{"compound": "Al3PAs2", "space_group": "Imm2, #44", "method": "PET-MAD-S 1.6 (machine-learned potential)", "mean atomic volume [Å³/atom]": 22.1}